First-principles data

HSE06 hybrid DFT predicts that LaCsSeTe [R3m] has a theoretical energy gap of 2.4 eV.
r2SCAN meta-GGA predicts that CdHg2Zn2S5 [R3m] (constrained to the CdHg2Zn2Se5 lattice) has a theoretical energy gap of 0.4 eV.
PBEsol+SOC predicts that VCo3B2 [P6/mmm] has a theoretical energy gap of 0.0 eV.
DFT-LDA gives MgGa6Al [P4/mmm] (under 2.5 GPa pressure) a theoretical energy gap of 0.0 eV.